Simulation summary

PET-MAD-S 1.6 (machine-learned potential) gives the (100) surface of Pt2GaSb [Pmn21] (5.7 Å film) a surface energy of 1.09 J m⁻².

PBEsol gives the (10-10) face of aluminium nitride (AlN) (8.1 Å slab) a surface energy of 2.31 J m⁻².

SevenNet-0 (machine-learned potential) predicts that the rock-salt niobium(IV) carbide(001) surface [Fm-3m] (17.8 Å slab) has a surface energy of 1.52 J m⁻². When NbC (Fm-3m) is measured, the mean surface energy is 2.35 J/m².

Buckingham (force field) predicts that the (110) face of anatase (titanium(IV) oxide) (5.3 Å slab) has a surface energy of 2.16 J m⁻². When TiO2 (anatase, I41/amd) is measured, the mean surface energy is 0.7 J/m².

PBEsol predicts that the AgAu<sub>2</sub>(010) surface [Immm] (8.2 Å slab) has a surface energy of 1.19 J m⁻².

PBEsol gives the LaPd<sub>2</sub>Ge<sub>2</sub>(100) surface [I4/mmm] (6.5 Å slab) a surface energy of 1.38 J m⁻².

PBE gives the (100) surface of WVO4 [Cmmm] (13.3 Å film) a surface energy of 0.79 J m⁻².

PW91 gives the (110) surface of Heusler LiPd2Ga [Fm-3m] (10.5 Å film) (remark: doubtful: it includes the strain energy of another functional's geometry) a surface energy of 0.99 J m⁻².

optB88-vdW predicts that the beta-strontium disilicide(100) surface (4.4 Å slab) has a surface energy of 0.95 J m⁻².

PBEsol predicts that the (101) face of copper monoxide (CuO) [P4<sub>2</sub>/mmc] (7.6 Å slab) has a surface energy of 0.74 J m⁻².

PBE gives the (11-20) surface of θ-TaN [P-6m2] (7.4 Å film) a surface energy of 3.07 J m⁻².

PBEsol gives the gamma′-TiNi<sub>3</sub>(111) surface (6.2 Å slab) a surface energy of 2.47 J m⁻².

PBEsol predicts that the fergusonite yttrium orthoniobate(010) surface [C2/c] (10.9 Å slab) has a surface energy of 1.30 J m⁻².

optB88-vdW predicts that the TaNbAsP(010) surface [Imm2] (5.1 Å slab) (remark: doubtful: it includes the strain energy of another functional's geometry) has a surface energy of 2.67 J m⁻².

BLYP gives the (10-10) surface of ZrTi2N3 [P-3m1] (8.0 Å film) (remark: doubtful: it includes the strain energy of another functional's geometry) a surface energy of 2.25 J m⁻².

MACE-MPA-0 (machine-learned potential) predicts that the quartz-type germanium oxide(0001) surface (5.8 Å slab) has a surface energy of 1.52 J m⁻².

PBE gives the ordered Na<sub>0.5</sub>Li<sub>0.5</sub>C(100) surface [Imm2] (8.1 Å slab) a surface energy of 0.22 J m⁻².

PET-OMat-S (machine-learned potential) predicts that the (11-20) surface of AlInO3 [R3c] (5.2 Å film) has a surface energy of 1.09 J m⁻².

SevenNet-l3i5+D3(BJ) (machine-learned potential) gives the SrCd<sub>2</sub>P<sub>2</sub>(0001) surface [P-3m1] (14.6 Å slab) a surface energy of 0.69 J m⁻².

PBE gives the (001) surface of Ba2HfO4 [I4/mmm] (13.6 Å film) a surface energy of 0.50 J m⁻².

PBE gives the (10-10) face of zirconium(III) nitride (ZrN) [P6<sub>3</sub>/mmc] (8.2 Å slab) (remark: doubtful: it includes the strain energy of another functional's geometry) a surface energy of 1.58 J m⁻².

PBE gives the (11-20) surface of TaNbN2 [P-6m2] (8.9 Å film) a surface energy of 2.97 J m⁻².

PBEsol predicts that the WTi<sub>3</sub>C<sub>4</sub>(11-20) surface [R-3m] (4.6 Å slab) (remark: doubtful: it includes the strain energy of another functional's geometry) has a surface energy of 3.88 J m⁻².

PBE predicts that the (110) surface of ScAg2Al [Fm-3m] (9.2 Å film) (remark: doubtful: it includes the strain energy of another functional's geometry) has a surface energy of 1.14 J m⁻².